Simulation summary

PBEsol on HSE06 geometries gives the Ti_Zr-O_i associate in monoclinic zirconium(IV) oxide (charge +1, spin 1/2, about C1 symmetry, nucleus: O with 1 O at 1.35 Å, 1 Ti at 2.11 Å and 2 Zr at 2.37 to 2.42 Å, 1.35 Å from the atom with the most spin) an isotropic ¹⁷O hyperfine coupling a of -12.2 MHz, an axial ¹⁷O hyperfine coupling b (A∥ = a + 2b) of -40.7 MHz, a quadrupole coupling eQVzz/h of ¹⁷O of -13.7 MHz and a net spin on the atom (in its Voronoi cell) of 0.229 electrons.
r2SCAN gives an extra Ar atom in amorphous Ta2N (mean over cells, without zero-point energy) (remark: not checked against measurements; the glass itself settled at a site, which makes this unsure; a most stable site has a host atom moved to another place, and a lower one may have been missed; a site's energy may be too low, if the glass itself settled; a learned potential made the glass) a solution energy at the most stable site (per atom, from Ar gas) of 3.44 eV.
PBEsol ΔSCF on r2SCAN+rVV10 geometries predicts that a C atom (in C5H5O3Ru; bonded to H, 2 C and Ru; one of 3 alike) of the adsorbed product of the step O-Ru(C5H5)* + O3 → O-Ru(C5H5O3)* (earlier: RuCp2 binds at O-H and loses Cp as CpH) on (101) surface of α-cristobalite SiO2 with a single-silanol density of 4.9 nm⁻² (at a coverage of 0.61/nm²) (remark: not checked against measurements; the product may have lower forms) has a core-level C 1s binding-energy shift (relative to C bonded to H, 2 C and Ru in gaseous RuCp2) of 0.09 eV.
TASK predicts that In on Si's site with added H near the interface of pseudomorphic Si0.75Ge0.25 on Si(001) (3.4 angstroms inside the silicon from interface 1) (remark: one site in one model; shallow levels aren't counted) has a stable charge across the gap of Si0.75Ge0.25 of 0.00 e.
r2SCAN with HSE06 band edges predicts that a Pd_Y center in trigonal yttrium oxide fluoride (optimal growth conditions for doping, Pd at -0.08 eV and Y at -8.27 eV on a chemical-potential scale where the pure elements are 0) (remark: not checked against measurements) has a formation energy with Fermi level at valence band top (charge +1) of 1.27 eV, a formation energy with Fermi level at valence band top (charge 0) of 2.93 eV, a formation energy with Fermi level at valence band top (charge -1) of 4.71 eV, a formation energy with Fermi level at valence band top (charge -2) of 8.84 eV, a formation energy with Fermi level at valence band top (charge -3) of 13.86 eV and a formation energy with Fermi level in mid gap of 1.39 eV.
LAK on r2SCAN geometries gives a Ga atom (bonded to 5 O; to 4 O without the defect; 3.67 Å from the defect) at an O vacancy (charge 0; the missing O was bonded to 3 Ga; nearest metals Ga at 1.4 Å, Ga at 1.6 Å, Ga at 2.6 Å, Ga at 3.3 Å and Ga at 3.3 Å) in amorphous ternary oxide containing gallium and zinc in a mole ratio of 5 to 1 (remark: such values missed their lab check; a learned potential made the glass; includes a lasting rearrangement of the glass) a quadrupole coupling C_Q of ⁷¹Ga of -19.5 MHz.
r2SCAN+rVV10 + harmonic transition-state theory on rescaled r2SCAN geometries and vibrations predicts that Cl migration by the interstitial mechanism in TaSi2 in P6222 (in the slowest direction, along [001]) (remark: not checked against measurements; one saddle of the network is mostly a move of host atoms, with an assumed prefactor; most of the impurity would be trapped at vacancies, so a measured diffusivity would be lower) has a log10 of the diffusivity in m²/s (100 °C) of -19.1, a log10 of the diffusivity in m²/s (400 °C) of -13.8, a log10 of the diffusivity in m²/s (800 °C) of -11.4, an activation energy of diffusion (Arrhenius slope at 400 °C) of 0.87 eV and a log10 of the diffusion prefactor D0 in m²/s (400 °C) of -7.3.
HSE06 ΔSCF on r2SCAN geometries gives a Ga atom (neighbours O at 1.83, 1.89 and 1.90 Å; H at 1.62 Å; nearest metal Zn at 2.85 Å; 1.62 Å from the defect) at an O vacancy holding one H (charge +1; as H on metal; the missing O was bonded to 2 Ga and 2 Zn; nearest metals Ga at 1.8 Å, Ga at 2.1 Å, Zn at 2.4 Å, Zn at 2.4 Å and Zn at 3.5 Å) in amorphous ternary oxide containing gallium and zinc in a mole ratio of 1 to 1 (remark: not checked against measurements; a learned potential made the glass; without the cell's charged background, about 0.2 eV higher per unit of positive charge) a core-level Ga 2p binding-energy shift (relative to its element's mean in the defect-free film) of 0.22 eV.
r2SCAN predicts that an O atom (bonded to 4 In; 3.34 Å from the defect) at an O vacancy (charge 0; the missing O was bonded to 2 In and 1 Ga; nearest metals Ga at 1.5 Å, In at 1.6 Å, In at 2.3 Å, In at 3.2 Å and In at 3.5 Å) in amorphous In-Ga-Zn oxide (In:Ga:Zn = 10:1:1) (remark: such values missed their lab check; a learned potential made the glass) has a quadrupole coupling C_Q of ¹⁷O of 0.76 MHz and a field-gradient asymmetry η of 0.22.
r2SCAN ΔSCF on r2SCAN+rVV10 geometries predicts that an O atom (in COS; bonded to C, and to Hf of the surface; accepting an H bond from O) of reacted COS (turned into CHO2S (with OH from the slab, on Hf)) on hydroxylated monoclinic HfO2(-111), with 2.3 terminal OH and 2.3 bridging OH per nm² (coverage 0.76 per nm²) (remark: its lab check passed, but had no case like this; other products may be lower) has a core-level O 1s binding energy (from the vacuum level of the adsorbate-free surface, calibrated to one measured line) of 537.52 eV, a core-level O 1s binding-energy shift (relative to the substrate's own line) of 2.31 eV, an initial-state part of the O 1s shift (relative to the substrate's own line) of 1.41 eV and a final-state (screening) part of the O 1s shift (relative to the substrate's own line) of 0.90 eV.
HSE06 on r2SCAN geometries predicts that an O atom (bonded to 3 Ga; 3.47 Å from the defect) at an O vacancy (charge +2; the missing O was bonded to 1 Ga and 2 Zn; nearest metals Zn at 1.7 Å, Ga at 2.6 Å, Zn at 3.1 Å, Zn at 3.2 Å and Ga at 3.3 Å) in amorphous Ga-Zn oxide (Ga:Zn = 1:2) (remark: such values missed their lab check; a learned potential made the glass) has a quadrupole coupling C_Q of ¹⁷O of 6.09 MHz.
rev-vdW-DF2 predicts that an ordered monolayer of the alcohol C10H5F17O (R-OH → RO* + ½ H2, R = 1H,1H,2H,2H-perfluorodecyl) on adsorbate-free TiN(100) (coverage 2.8 molecules nm⁻², 1 per surface cell) (remark: this kind of calculation missed its lab check) has a monolayer thickness (from the uncoated surface's top atom to the molecules', not counting H) of 12.1 Å.